Calculated properties

* monoclinic NbSbSe4 (space group P21/m, No. 11): r2SCAN+rVV10 density ρ 5.80 g/cm^3, decomposition energy ΔE_d (compound minus competing phases) 54 meV per atom, crystal binding energy relative to isolated atoms 3.98 eV/atom, Fermi-level density of states 0.13 per eV per atom
* orthorhombic BaMnSc2S5 (space group Amm2, No. 38): r²SCAN density ρ 3.61 g/cm^3, decomposition energy ΔE_d (compound minus competing phases) 17 meV per atom, crystal binding energy relative to isolated atoms 5.15 eV/atom
* scheelite terbium orthovanadate, treated as non-magnetic: r²SCAN density ρ 6.37 g/cm^3
* monoclinic ZnBe4Te5 (space group C2, No. 5): r2SCAN+rVV10 density ρ 5.24 g/cm^3, decomposition energy ΔE_d (compound minus competing phases) 7 meV per atom, crystal binding energy relative to isolated atoms 3.44 eV/atom
* Ru2Cu3 (space group P-3m1): r²SCAN density ρ 10.40 g/cm^3, decomposition energy ΔE_d (compound minus competing phases) 56 meV per atom, crystal binding energy relative to isolated atoms 4.80 eV/atom, Fermi-level density of states 0.47 per eV per atom
* Er4Mn3Ni13B4 (space group Amm2): r²SCAN density ρ 9.13 g/cm^3, decomposition energy ΔE_d (compound minus competing phases) 49 meV per atom, Fermi-level density of states 0.52 per eV per atom
* monoclinic PtSnS2 (space group P21/c, No. 14): r2SCAN+rVV10 density ρ 7.59 g/cm^3, decomposition energy ΔE_d (compound minus competing phases) 175 meV per atom, crystal binding energy relative to isolated atoms 4.35 eV/atom
* Hf3Te7 (space group P-3): rev-vdW-DF2 density ρ 7.80 g/cm^3, decomposition energy ΔE_d (compound minus competing phases) 89 meV per atom, Fermi-level density of states 0.64 per eV per atom
* Sr5P2O2 (space group P42/mbc): r2SCAN+rVV10 density ρ 4.08 g/cm^3, decomposition energy ΔE_d (compound minus competing phases) 29 meV per atom, crystal binding energy relative to isolated atoms 4.56 eV/atom
* orthorhombic Pt2TiGe (space group Pnma, No. 62): r²SCAN density ρ 13.26 g/cm^3, decomposition energy ΔE_d (compound minus competing phases) 179 meV per atom, crystal binding energy relative to isolated atoms 5.67 eV/atom, Fermi-level density of states 0.49 per eV per atom
* cubic MgCo2S4 (magnesium cobalt sulfide) (space group Fd-3m, No. 227): r²SCAN density ρ 3.87 g/cm^3, crystal binding energy relative to isolated atoms 4.06 eV/atom
* hexagonal Cr2GeC (chromium germanium carbide) (space group P63/mmc, No. 194): r²SCAN density ρ 6.64 g/cm^3, decomposition energy ΔE_d (compound minus competing phases) 13 meV per atom, crystal binding energy relative to isolated atoms 4.65 eV/atom, Fermi-level density of states 0.69 per eV per atom; vs lab value: Cr2GeC (H-phase, P63/mmc): density = 6.86 g/cm³ (x-ray density)
* Ta3Ni4Sn4 (space group I-42m): r²SCAN density ρ 10.00 g/cm^3, decomposition energy ΔE_d (compound minus competing phases) 59 meV per atom, crystal binding energy relative to isolated atoms 5.23 eV/atom, Fermi-level density of states 0.59 per eV per atom
* monoclinic AuF4 (space group P21/c, No. 14): r2SCAN+rVV10 density ρ 6.94 g/cm^3, decomposition energy ΔE_d (compound minus competing phases) 55 meV per atom, crystal binding energy relative to isolated atoms 2.46 eV/atom
* triclinic MgZrAs2Se6 (space group P-1, No. 2): r2SCAN+rVV10 density ρ 5.09 g/cm^3, decomposition energy ΔE_d (compound minus competing phases) 35 meV per atom, crystal binding energy relative to isolated atoms 3.82 eV/atom
* Ta4B3 (space group Cmcm): r²SCAN density ρ 14.61 g/cm^3, decomposition energy ΔE_d (compound minus competing phases) 8 meV per atom, crystal binding energy relative to isolated atoms 7.97 eV/atom, Fermi-level density of states 0.24 per eV per atom